[HSE06 on r2SCAN geometries] amorphous In2O3, O atom (bonded to 3 In; to 4 In without the defect; 3.35 Å from the defect) at an O vacancy holding one H (charge +1; as H on metal; the missing O was bonded to 4 In; nearest metals In at 2.3 Å, In at 2.4 Å, In at 2.5 Å, In at 2.6 Å and In at 3.5 Å) (remark: such values missed their lab check; a learned potential made the glass): ¹⁷O quadrupolar coupling constant C_Q = 5.60 MHz
[rev-vdW-DF2] adsorbed PF₃ on RhAl(110) (mixed Al/Rh termination, Al precoverage 11.9 nm⁻²), 1.01 nm² cell (remark: this method missed its lab check on clean surfaces): binding energy to the surface (negative if bound) = -0.33 eV, coverage-induced change in adsorption energy from the clean surface (positive if weaker) = 1.41 eV
[hybrid DFT (HSE06)] Se substituted for the threefold-coordinated N of a dangling bond backed by three Ga, near the interface of SiO₂ with the polar faces of GaN, 1.0 Å into the GaN from interface 2, the N face, (000-1), of GaN against SiO2 (remark: one site in one model; this method missed its lab check): Fermi-contact term A_iso for Se-77, atom of highest spin density, q = +1 = 595.8 MHz
[DFT (r2SCAN)] P21/c monoclinic Hf₀.₅Zr₀.₅O₂ with 3.12% Ga and 3.12% Sc cation-site substitution and 1.56% compensating O-site vacancies, stress-free, one quasi-random Hf15Zr15GaScO63 cell (remark: not checked against measurements): average high-frequency dielectric constant ε∞ = 4.66
[DFT (r2SCAN)] vacancy-compensated, anion-doped Pca2₁ Hf₀.₅Zr₀.₅O₂ with N on 3.12% of anion sites and 1.56% of O sites empty, (111) film at 0% biaxial strain, one quasi-random Hf16Zr16O61N2 cell, single domain, axis 1 the long one and 3 along the polarization as counted from fluorite (remark: not checked against measurements): elastic stiffness coefficient c11 (Voigt notation) = 369 GPa, elastic stiffness coefficient c22 (Voigt notation) = 395 GPa, elastic stiffness coefficient c33 (Voigt notation) = 401 GPa, elastic stiffness coefficient c23 (Voigt notation) = 132 GPa, elastic stiffness coefficient c13 (Voigt notation) = 110 GPa, elastic stiffness coefficient c12 (Voigt notation) = 142 GPa
[RPBE on r2SCAN geometries] Ta₂N (P3̄1m), solute Zn atoms, rich limits set by the pure elements or spontaneous vacancies, ignoring other compounds (remark: not checked against measurements): equilibrium activation energy for diffusion by the interstitial mechanism, relative to its most stable site (Ta-rich limit) = 4.73 eV, equilibrium activation energy for diffusion by the interstitial mechanism, relative to its most stable site (N-rich limit) = 5.91 eV
[r2SCAN ΔSCF on r2SCAN+rVV10 geometries] amorphous SiO2 with 4.1 F per nm², C atom (bonded to 2 H and 2 C; C-C 1.52 to 1.53 Å) of intact adsorbed BuPO3H2, coverage 0.69 per nm² (remark: its lab check passed, but had no case like this; one small patch, and a learned potential made the glass; the surface is metastable, as it has a lower form): C 1s binding energy (referenced to the vacuum level of the adsorbate-free surface, calibrated to one measured line) = 291.28 eV
[r2SCAN+rVV10] near-interface Ge dangling bond (back bonds: 2 Ge, 1 O) in GeO₂ on Ge(001), 0.9 Å into the Ge from interface 1, total charge 0, reaction: among the atoms of Ge-Cl + H2O, a step that breaks Ge-Cl and O-H and forms Ge-O, Ge-Cl, Ge-O and O-H (remark: one path at one site in one model; may include a change elsewhere in the stack; not checked against measurements): reaction energy = -0.19 eV
[hybrid DFT (HSE06)] hexagonal GaN, complex formed by nitrogen-site arsenic and gallium-site cadmium, charge 0, spin 1/2, about Cs symmetry, nucleus: N with 4 Ga at 1.94 to 1.96 Å, 3.2 Å from the atom with the most spin, mean of 2 alike: ¹⁴N HFC principal value Aii (lowest in magnitude) = 5.65 MHz, ¹⁴N A-tensor eigenvalue of intermediate magnitude = 5.66 MHz, largest-magnitude principal component of the nitrogen-14 hyperfine interaction = 12.8 MHz, core-polarization correction to the ¹⁴N Fermi-contact hyperfine coupling = -2.29 MHz
[DFT (r2SCAN)] hydroxylated monoclinic HfO2(001), with 7.6 bridging OH per nm², then modified (OH replaced by Cl: 5.7 per nm²), recoil ejection of HfCl from the surface, kick along the outward normal to the group HfCl as a whole with ligands that it shared with its neighbours, which has 4 Hf-O, 1 Hf-Cl and 1 Cl-Hf bonds to the surface and whose Hf lies 2.52 Å below the highest atom, 1.06 nm² cell at 0 K (remark: not checked against measurements): frozen-fragment dissociation energy for loss of neutral HfCl = 19.16 eV
[CCSD(T)//ωB97X-D3(BJ)] gas-phase dissociative electron attachment e⁻ + RuCpEt → RuCp⁻ + C2H5 (remark: not checked against measurements; some of this molecule's thresholds have a large triples correction; a ground state's spin is unsure): Eth (thermochemical, 0 K) = 2.75 eV
[r2SCAN+rVV10//rev-vdW-DF2] the reaction Ru(CH2CHCH2)2(cod)* → Ru(CH2CHCH2)(cod)* + CH2CHCH2* on Ru(0001) precovered with 1.9 CH2CHCH2 per nm², 1.59 nm² cell, cod: 1,5-cyclooctadiene (remark: the same calculation in rev-vdW-DF2 missed its lab check on clean surfaces' barriers; the path may rise further; a lower path may have been missed; any barrier to entering the layer is left out; only an estimate, as no saddle converged): transition-state energy referenced to the vapour-phase reactant = -1.33 eV
[r2SCAN+rVV10] La₂O₃(0001) (hexagonal, hydroxylated, 10.0 OH/nm²), surface O atom (bonded to H and 3 La; 0.3 Å below the adsorbate-free surface's top heavy atom) beside the adsorbed product of the step O-H* + TaCl5 → O-TaCl4* + HCl, coverage 0.83 per nm² (remark: one of several forms of this termination; the surface is metastable, as it has a lower form; the product may have lower forms): O–H bond length = 0.96 angstrom, shortest O–La bond length = 2.49 angstrom, longest O–La bond = 2.92 angstrom
[HSE06-D3//r2SCAN+rVV10] Ru(EtCp)2 adsorbed on bare MgO(100), coverage 0.71 per nm², intact (remark: not checked against measurements): ΔE_ads (negative means binding) = -1.25 eV
[r2SCAN+rVV10] clean (111) surface of iridium, C atom (in C5H4; bonded to H and 2 C, and to Ir of the surface; C-C 1.48 to 1.49 Å, C-surface Ir 2.08 Å; one of 2 alike) of the adsorbed product of the step C5H5* → C5H4* + H* (earlier: Cp is adsorbed alone), coverage 0.98 per nm² (remark: the product may have lower forms): C–H bond length = 1.08 angstrom, height h above the top non-H atom of the adsorbate-free slab = 2.0 angstrom
[binary-encounter-Bethe (BEB) theory on G0W0 levels//ωB97X-D3(BJ)] gaseous PdO, name: palladium monoxide (remark: not checked against measurements): maximum total electron-impact ionization cross section = 8.56 Å², energy of the electron-impact ionisation cross-section maximum = 84 eV
[r2SCAN on r2SCAN+rVV10 geometries] AlN(0001) with OH (θ = 3/4) and H₂O (θ = 1/4) coadsorbed on separate top-layer Al atoms, N atom (in C8H26HfN4; bonded to 2 C and Hf; one of 2 alike) of reacted Hf(NMe2)4 (turned into C8H26HfN4 (with H2 from the slab, on O)), coverage 1.00 per nm² (remark: the slab has an unscreened polarization field; the surface is metastable, as it has a lower form; other products may be lower): N Bader charge (ground state) = -1.26 e, Bader charge on core-ionised N, counting the hole's positive charge = -1.20 e, Bader electron gain ΔN of the adsorbate in response to core ionization (overestimates the transferred charge) = 0.15, range (max − min) of N 1s shifts over like atoms in the initial-state approximation = 0.29 eV
[HSE06 on r2SCAN geometries] amorphous GaZnO_x (Ga/Zn = 1/1), Zn atom (bonded to 4 O; 2.53 Å from the defect) (the higher in coupling of 2 such) at an O vacancy holding two H (charge +2; as one H on metal and a hydroxyl; the missing O was bonded to 1 Ga and 2 Zn; nearest metals Ga at 1.7 Å, Zn at 2.1 Å, Zn at 2.1 Å, Zn at 2.9 Å and Zn at 3.8 Å) (remark: such values missed their lab check; a learned potential made the glass): ⁶⁷Zn quadrupolar coupling constant C_Q = -21.9 MHz
[HSE06 on r2SCAN geometries] amorphous oxide with a metal composition of In:Ga:Zn = 2:1:2, O atom (bonded to 2 Ga and 1 Zn; 2.60 Å from the defect) at interstitial H (charge -1; as H on metal; nearest metals Ga at 1.7 Å, In at 1.8 Å, Zn at 3.0 Å, In at 3.0 Å and Zn at 3.1 Å) (remark: such values missed their lab check; a learned potential made the glass; usually not the lowest form at this charge; includes a lasting rearrangement of the glass): ¹⁷O quadrupolar coupling constant C_Q = 4.52 MHz
[r2SCAN+rVV10] hydroxylated m-ZrO₂(1̄11), 2.3 terminal OH, 2.3 bridging OH and 2.3 H₂O nm⁻², etch step HCl(g) → Cl (on 1 Zr) + H (on 1 O) (HCl splitting its H-Cl bond, starting over Zr and O), 1.33 nm² cell (remark: not checked against measurements): energy of adsorption before reaction (negative = favourable) = -0.41 eV, product energy relative to the separated reactants = -1.56 eV, E_product,min − E_reactants for the same dissociation, product bonding not necessarily as written = -1.63 eV
[DFT (r2SCAN)] amorphous In-Ga-Zn oxide (In:Ga:Zn = 1:3:6), O atom (bonded to 1 In, 2 Ga and 1 Zn; 3.05 Å from the defect) at interstitial H (charge +1; as a hydroxyl; nearest metals Zn at 2.3 Å, Zn at 2.4 Å, Zn at 2.5 Å, Zn at 2.6 Å and In at 2.8 Å) (remark: such values missed their lab check; a learned potential made the glass; includes a lasting rearrangement of the glass): ¹⁷O quadrupolar coupling constant C_Q = -2.59 MHz, quadrupolar asymmetry = 0.80
[PBEsol on HSE06 geometries] alpha-Al₂O₃, aluminum-site chromium, charge -2, spin 5/2, about C3 symmetry, nucleus: Al with 6 O at 1.80 to 2.10 Å, 2.87 Å from the atom with the most spin, mean of 3 alike (remark: the isotropic part lacks core polarization): ²⁷Al isotropic hyperfine coupling constant = 1.32 MHz, ²⁷Al dipolar hyperfine coupling b (A∥ = a_iso + 2b) = 0.79 MHz
[r2SCAN+rVV10] tetragonal (P42/nmc) Hf0.5Zr0.5O2 with Sr on 3.12% of the cation sites, compensating vacancies on 1.56% of the O sites and uncompensated vacancies on 1.56% of the O sites, stress-free, one quasi-random Zr16Hf15SrO62 cell (remark: the tetragonal cell is distorted, and is tetragonal only on average): crystal density = 8.083 g/cc, effective polar-mode frequency = 251 cm⁻¹
[PBEsol ΔSCF on r2SCAN+rVV10 geometries] bare Si0.5Ge0.5(100), with buckled dimers (p(2×2)), F atom (bonded to Si of the surface; F-surface Si 1.60 Å; one of 2 alike) of reacted ClF3 (split into Cl (on Ge) and 3 × F (on Si)), coverage 0.82 per nm² (remark: one random arrangement of the alloy; other products may be lower): F 1s binding energy (referenced to the vacuum level of the adsorbate-free surface, calibrated to one measured line) = 690.26 eV